Calculated properties

formula, symmetry, system, theory, ionization potential (IP) [eV]
trigonal ReCrSrO6 (0001), P312, -, r²SCAN, 3.06
Sr4CaO5, C2/m, (31-2) surface, r²SCAN, 3.79
orthorhombic MoYO3 (121), Pnma, -, r²SCAN, 3.45
tetragonal In2AgAsSe2 (001), I-4m2, -, r²SCAN, 5.34
triclinic AlSO4F (010), P-1, -, r2SCAN+rVV10, 9.38
tetragonal Zn2TeSe (112), P-4m2, -, r²SCAN, 5.61
tetragonal Ca3BN3 (110), P4/mmm, -, r²SCAN, 2.76
monoclinic Be2ZnTe3 (010), Cc, -, r²SCAN, 5.44
orthorhombic AgNa4F5 (010), Immm, -, r²SCAN, 4.84
monoclinic MgB2O4 (100), C2/c, -, r2SCAN+rVV10, 7.16
trigonal Cu3RbSe2 (0001), P-3m1, -, r²SCAN, 2.97
monoclinic CsSbSe2 (100), P2_1/c, -, r2SCAN+rVV10, 4.76